DFT results

Crystal	Symmetry	System	Theory	Remark	Result
InGaZnO4 in a low-density amorphous state at 5.24 g/cm³	-	O atom (bonded to 2 In and 2 Zn at 1.91 to 2.22 Å), defect-free, quenched sample 4	LAK on r2SCAN geometries	such values missed their lab check; a learned potential made the glass	oxygen-17 quadrupolar coupling C_Q 2.45 MHz
CuAu-I ordered InGaAs2	P-4m2, #115	O atom occupying an As lattice site (OAs), In and Ga in alternate (001) planes (the real alloy is mostly random), charge +1, Cs symmetry	PBEsol at r2SCAN's lattice	-	O-Ga bond distance at the defect in the 64-site cell with one k-point 1.938 angstrom
α-Al2O3	R-3c, #167	C atom occupying an O lattice site (CO), in its lowest form at each charge	HSE06	not checked against measurements	lowest principal value of the elastic dipole tensor for q = -2, E_F = E_VBM (positive = expansive) 8.7 eV; P_2 (principal elastic dipole components ordered P_1 ≤ P_2 ≤ P_3, positive = expansive), q = -2, E_F = E_VBM 22.9 eV; largest principal elastic dipole component, q = -2, Fermi level referenced to and set at the VBM (positive sign for lattice dilation) 28.6 eV
wurtzite GaN	P63mc	vacancy of N, charge 0, spin 1/2, about Cs symmetry, nucleus: Ga with 3 N at 1.94 to 2.00 Å, 2.96 Å from the atom with the most spin	HSE06	the isotropic part lacks core polarization	smallest-magnitude principal value of the ⁶⁹Ga hyperfine tensor 624 MHz; middle principal value of A(⁶⁹Ga) by magnitude 625 MHz; largest-magnitude principal value of the ⁶⁹Ga hyperfine tensor 710 MHz
amorphous Si3N4 with 4.3 NH2 and 4.3 NH per nm²	-	reaction [C5HF6O2]* + Ru(tmm)(CO)3 → [C5HF6O2]Ru(tmm)(CO)2* + CO (Ru(tmm)(CO)3 = tricarbonyl(trimethylenemethane)ruthenium) at a full inhibitor layer of hexafluoroacetylacetone (enol) (bound by Hhfac + NH2* → C5HO2F6* + NH3; 1.7 per nm²), 1.16 nm² cell	rev-vdW-DF2//r2SCAN+rVV10	not checked against measurements; its edge-sharing tetrahedra may be unusually reactive; one patch of a glass that a learned potential made; the slab has a lower form	apparent activation energy relative to the separated reactants 1.78 eV; transition-state energy relative to the adsorbed state 2.21 eV; E(adsorbed products) − E(separated reactants) 1.39 eV; overall reaction energy, separated reactants to separated products 1.39 eV
cleavage of the Zr–O bond by aqueous OH⁻ in the ZrF3-OZr(OH)3 cluster model of ZrO2	-	3 further explicit waters, etchant at 1 mol/L, hydrolysis	ωB97M-V/C-PCM//B3LYP-D4	this method missed its lab check; the metal has fewer neighbors than in many solids, so may react far more easily than its film; the metal may hold too few waters; ωB97M-V's barriers on metals are below measured ones; forms with a further bridge, which can be much lower, were left out	Gibbs energy of activation at 25 °C taken as the largest increase from the reactants or any preceding minimum 72.1 kJ mol⁻¹; log10 of the reaction rate per bond in 1/s from the Eyring equation at 25 °C with 1 M etchant 0.2
2H-MoSe2	-	Ga atom occupying a Mo lattice site (GaMo)	r2SCAN+rVV10	-	Ga–Se nearest-neighbour bond length for charge -2 2.52 angstrom; off-centre displacement of the Ga atom at charge -2 0.09 angstrom
gaseous YH(OMe)2⁻	-	doublet, anion of: hydridodimethoxoyttrium	ωB97X-D3(BJ)	-	zero-point energy E_ZP 2.324 eV